Calculated properties

With DFT-HSE06, we obtain for an O vacancy near the interface of amorphous HfO2 on amorphous InGaZn4O7 (5.4 Å into the amorphous HfO2 from interface 1, at a site bonded to 3 Hf) (remark: one site in one model; the defect moves or rebonds away from this site) a net magnetic moment (spin only) in charge state +2 of 0.00 Bohr magnetons and a shortest distance between Hf atoms on opposite sides of the vacancy, charge state +2 of 3.28 angstrom. Calculations on an O vacancy with 2 added F atoms near the amorphous Al2O3/bixbyite In2O3(001) interface (1.2 Å into the amorphous Al2O3 from interface 1) with DFT-HSE06 (remark: one site in one model) yield a net magnetic moment (spin only) in charge state 0 of 0.00 Bohr magnetons. Calculations on oxygen vacancy near the a-ZrO2/a-Al2O3 interface (0.5 Å into the amorphous Al2O3 from interface 2, at a site bonded to 2 Al + 1 Zr) with DFT-HSE06 (remark: one site in one model) yield a net magnetic moment (spin only) in charge state 0 of 0.00 Bohr magnetons and a shortest interatomic distance across the vacant site, Al-Zr, for charge state q = 0 of 2.89 angstrom. Calculations on Cu on Zr's site in free-standing monolayer 1T-ZrS2 with DFT-HSE06 (remark: such sites, shapes and spins missed their lab check) yield a total spin magnetization for charge state -2 of 1 Bohr magnetons. With DFT-HSE06, we obtain for near-interface O vacancy in HfO2/Si(001) (2.7 Å into the amorphous HfO2 from interface 1, the upper (001) face of Si against HfO2, at a site bonded to 3 Hf) (remark: one site in one model) a net magnetic moment (spin only) in charge state +1 of 1 Bohr magnetons, a shortest distance between Hf atoms on opposite sides of the vacancy, charge state +1 of 3.64 angstrom and a maximum Hirshfeld spin moment on a single atom (Hf), charge state +1 of 0.37 Bohr magnetons. Calculations on oxygen vacancy near the a-Al2O3/a-InGaZnO4 interface (1.4 Å into the amorphous Al2O3 from interface 2, at a site bonded to 3 Al) with DFT-HSE06 (remark: one site in one model) yield a net magnetic moment (spin only) in charge state 0 of 0.00 Bohr magnetons and a shortest distance between Al atoms on opposite sides of the vacancy, charge state 0 of 2.69 angstrom. Calculations on a Si dangling bond (backed by two Ge and one O) with added OH near the interface of HfO2/SiO2 on Si0.75Ge0.25(001) strained to Si (0.4 Å into the Si0.75Ge0.25 from interface 4, the lower (001) face of Si0.75Ge0.25 against SiO2) with DFT-HSE06 (remark: one site in one model) yield a net magnetic moment (spin only) in charge state 0 of 0.00 Bohr magnetons. With DFT-HSE06, we obtain for a C dangling bond (backed by three Si, a C adatom on the hollow site) near the interface of SiO2 on the polar faces of 4H-SiC (model 3) (0.4 Å into the amorphous SiO2 from interface 1, the Si face, (0001), of 4H-SiC against SiO2) (remark: one site in one model) a net magnetic moment (spin only) in charge state +1 of 0.00 Bohr magnetons, a shortest bond length of the C atom, to Si, charge state +1 of 1.999 angstrom and an IAO partial charge on C (charge state +1) of -0.42 e. With DFT-HSE06, we obtain for a Si vacancy with added 3 H near the interface of SiO2 on Si(001) (model 3) (3.4 Å into the Si from interface 1) (remark: one site in one model) a net magnetic moment (spin only) in charge state 0 of 1 Bohr magnetons and a maximum Hirshfeld spin moment on a single atom (Si), charge state 0 of 0.50 Bohr magnetons. With DFT-HSE06, we obtain for missing O atom with H added, near the boundary of amorphous SiO2 on amorphous InGaZnO4 (model 2) (1.3 Å into the amorphous InGaZnO4 from interface 2) (remark: one site in one model; the passivant doesn't stay bonded at the defect; its depth differs with its charge) a net magnetic moment (spin only) in charge state +3 of 0.00 Bohr magnetons, a shortest bond length of the H atom, to O, charge state +3 of 0.993 angstrom and an IAO partial charge on H (charge state +3) of 0.37 e. With RPBE-D3(0) on r2SCAN+rVV10 geometries, we obtain for a single O2 molecule on a pristine freestanding hexagonal SiO2 bilayer (at the transition state for passing through) a total spin magnetic moment of 2 Bohr magnetons. Calculations on W_Se + V_Se (same atomic plane) in a free-standing 2H-WSe2 ML with DFT-HSE06 (remark: such sites, shapes and spins missed their lab check) yield a total spin magnetization for charge state +2 of 0.0 Bohr magnetons, a total spin magnetization for charge state +1 of 1 Bohr magnetons, a total spin magnetization for charge state 0 of 0.0 Bohr magnetons and a total spin magnetization for charge state -1 of 1 Bohr magnetons. Calculations on an O vacancy with added N near the interface of orthorhombic Hf0.5Zr0.5O2(100) on amorphous SiO2 (0.7 Å into the orthorhombic Hf0.5Zr0.5O2 from interface 1) with DFT-HSE06 (remark: one site in one model) yield a net magnetic moment (spin only) in charge state +1 of 0.00 Bohr magnetons, a shortest bond length of the N atom, to O, charge state +1 of 1.492 angstrom and an IAO partial charge on N (charge state +1) of -0.54 e. Calculations on interstitial O near the interface of amorphous HfO2 on amorphous In3GaZn2O8 (0.9 Å into the amorphous HfO2 from interface 1, bonded to 2 Hf + 1 O at charge +1, bonded to 1 Hf + 1 In + 1 Zn at charge -2) with DFT-HSE06 (remark: one site in one model) yield a net magnetic moment (spin only) in charge state -1 of 1 Bohr magnetons, a shortest bond length of the O atom, to Zn, charge state -1 of 2.063 angstrom, an IAO partial charge on O (charge state -1) of -0.70 e and a maximum Hirshfeld spin moment on a single atom (O), charge state -1 of 0.60 Bohr magnetons. Calculations on an N vacancy near the interface of SiO2 on GaN(1-100) (6.2 Å into the GaN from interface 2, at a site bonded to 4 Ga) with DFT-HSE06 (remark: one site in one model) yield a net magnetic moment (spin only) in charge state -1 of 0.00 Bohr magnetons and a shortest distance between Ga atoms on opposite sides of the vacancy, charge state -1 of 2.65 angstrom. Calculations on Mo-site W in free-standing 2H-MoS2 single layer with DFT-HSE06 (remark: such sites, shapes and spins missed their lab check) yield a total spin magnetization for charge state 0 of 0.0 Bohr magnetons, a nearest-neighbor distance of the W atom (to S) in the 0 charge state of 2.39 angstrom and a Bader charge on W (q = 0) of 1.51 e. Calculations on oxygen vacancy near the Al2O3/GaN(0001) interface (4.8 Å into the amorphous Al2O3 from interface 1, the Ga face, (0001), of GaN against Al2O3, at a site bonded to 3 Al) with DFT-HSE06 (remark: one site in one model) yield a net magnetic moment (spin only) in charge state +2 of 0.00 Bohr magnetons and a shortest distance between Al atoms on opposite sides of the vacancy, charge state +2 of 3.98 angstrom. Calculations on one hydrogen atom on defect-free free-standing hexagonal bilayer SiO2 (at the transition state for passing through) with HSE06-D3(BJ) on r2SCAN+rVV10 geometries yield a total spin magnetic moment of 1 Bohr magnetons and a calculated HOMO–LUMO gap at the Γ point in a periodic sheet of 84 atoms of 6.07 eV. With HSE06+D3(BJ), we obtain for an O vacancy near the interface between amorphous HfO2 and monolayer WSe2, HfO2 on top (6.3 Å into the amorphous HfO2 from interface 2, at a site bonded to 3 Hf) (remark: one site in one model) a net magnetic moment (spin only) in charge state 0 of 0.00 Bohr magnetons and a shortest distance between Hf atoms on opposite sides of the vacancy, charge state 0 of 3.21 angstrom. With DFT-HSE06, we obtain for tin on the gallium site with added hydrogen near the interface of a-Al2O3 on a-InGa3Zn2O8 (0.7 Å into the amorphous InGa3Zn2O8 from interface 1) (remark: one site in one model) a net magnetic moment (spin only) in charge state +1 of 1 Bohr magnetons and a maximum Hirshfeld spin moment on a single atom (Sn), charge state +1 of 0.43 Bohr magnetons. Calculations on 1T-ZrSe2 (monolayer, free-standing), defect: Zr adatom with DFT-HSE06 (remark: the spin is unsure; such sites, shapes and spins missed their lab check) yield a total spin magnetization for charge state +2 of 0.0 Bohr magnetons. Calculations on near-interfacial V_O defect with one N atom added, a-Al2O3 on a-InGaZn4O7 (2.2 Å into the amorphous InGaZn4O7 from interface 1) with DFT-HSE06 (remark: one site in one model) yield a net magnetic moment (spin only) in charge state -1 of 0.00 Bohr magnetons, a shortest bond length of the N atom, to Zn, charge state -1 of 1.875 angstrom and an IAO partial charge on N (charge state -1) of -1.84 e. Calculations on 1T-HfSe2 (monolayer, free-standing), defect: Hf adatom with DFT-HSE06 (remark: such sites, shapes and spins missed their lab check) yield a total spin magnetization for charge state +2 of 2 Bohr magnetons, a total spin magnetization for charge state 0 of 2 Bohr magnetons, a total spin magnetization for charge state -1 of 1 Bohr magnetons and a total spin magnetization for charge state -2 of 0.0 Bohr magnetons. Calculations on Te-site P in free-standing 2H-MoTe2 single layer with DFT-HSE06 (remark: such sites, shapes and spins missed their lab check) yield a total spin magnetization for charge state +1 of 0.0 Bohr magnetons, a nearest-neighbor distance of the P atom (to Mo) in the +1 charge state of 2.34 angstrom, a Bader charge on P (q = +1) of -0.48 e, a total spin magnetization for charge state 0 of 1 Bohr magnetons, a nearest-neighbor distance of the P atom (to Mo) in the 0 charge state of 2.37 angstrom and a Bader charge on P (q = 0) of -0.55 e. With DFT-HSE06, we obtain for a near-interface Ge dangling-bond defect backed by one Ge and two Si at SiO2 on relaxed Si0.5Ge0.5(001) (1.4 Å into the Si0.5Ge0.5 from interface 1) (remark: one site in one model) a net magnetic moment (spin only) in charge state +1 of 0.00 Bohr magnetons, a shortest bond length of the Ge atom, to Si, charge state +1 of 2.356 angstrom and an IAO partial charge on Ge (charge state +1) of 0.20 e. With DFT-HSE06, we obtain for interstitial H near the interface of monoclinic HfO2(001) on amorphous SiO2 (4.7 Å into the monoclinic HfO2 from interface 1, bonded to 1 O at charge +1, bonded to 3 Hf at charge -1) (remark: one site in one model) a net magnetic moment (spin only) in charge state +1 of 0.00 Bohr magnetons, a shortest bond length of the H atom, to O, charge state +1 of 0.963 angstrom and an IAO partial charge on H (charge state +1) of 0.37 e. Calculations on oxygen vacancy near the a-Al2O3/a-SiO2 interface (0.1 Å into the amorphous SiO2 from interface 2, at a site bonded to 1 Al + 1 Si) with DFT-HSE06 (remark: one site in one model) yield a net magnetic moment (spin only) in charge state 0 of 0.00 Bohr magnetons and a shortest interatomic distance across the vacant site, Si-Al, for charge state q = 0 of 2.55 angstrom. With DFT-HSE06, we obtain for a Si dangling bond (backed by three Si, a model of the Pb1 centre) with added O near the interface of (001) silicon with a Si4O5N2 overlayer (1.1 Å into the Si from interface 2) (remark: one site in one model; the passivant also bonds to other atoms) a net magnetic moment (spin only) in charge state 0 of 1 Bohr magnetons, a shortest bond length of the O atom, to Si, charge state 0 of 1.63 angstrom, an IAO partial charge on O (charge state 0) of -0.88 e and a maximum Hirshfeld spin moment on a single atom (Si), charge state 0 of 0.38 Bohr magnetons. With HSE06+D3(BJ), we obtain for interstitially incorporated H close to where an amorphous HfO2 film meets a single layer of MoS2 (4.3 Å into the amorphous HfO2 from interface 1, bonded to 1 Hf + 1 O at charge +1, bonded to 2 Hf at charge -1) (remark: one site in one model) a net magnetic moment (spin only) in charge state 0 of 1 Bohr magnetons, a shortest bond length of the H atom, to Hf, charge state 0 of 2.271 angstrom, an IAO partial charge on H (charge state 0) of 0.00 e and a maximum Hirshfeld spin moment on a single atom (H), charge state 0 of 0.36 Bohr magnetons. Calculations on H_i near the a-HfO2/a-InGaZnO4 interface (1.0 Å into the amorphous InGaZnO4 from interface 2, bonded to 1 O at charge +1, bonded to 1 Hf + 2 Zn at charge -1) with DFT-HSE06 (remark: one site in one model) yield a net magnetic moment (spin only) in charge state -1 of 0.00 Bohr magnetons, a shortest bond length of the H atom, to Zn, charge state -1 of 1.723 angstrom and an IAO partial charge on H (charge state -1) of -0.56 e. With DFT-HSE06, we obtain for As on Sn's site in free-standing monolayer 1T-SnS2 (remark: such sites, shapes and spins missed their lab check) a total spin magnetization for charge state 0 of 1 Bohr magnetons, a nearest-neighbor distance of the As atom (to S) in the 0 charge state of 2.49 angstrom, a Bader charge on As (q = 0) of 1.09 e, a total spin magnetization for charge state -1 of 0.0 Bohr magnetons, a nearest-neighbor distance of the As atom (to S) in the -1 charge state of 2.58 angstrom and a Bader charge on As (q = -1) of 1.02 e. Calculations on Se-site Sb in free-standing 2H-MoSe2 single layer with DFT-HSE06 (remark: such sites, shapes and spins missed their lab check) yield a total spin magnetization for charge state +1 of 2 Bohr magnetons, a nearest-neighbor distance of the Sb atom (to Mo) in the +1 charge state of 2.80 angstrom, a Bader charge on Sb (q = +1) of 0.23 e, a total spin magnetization for charge state 0 of 1 Bohr magnetons, a nearest-neighbor distance of the Sb atom (to Mo) in the 0 charge state of 2.75 angstrom and a Bader charge on Sb (q = 0) of 0.12 e.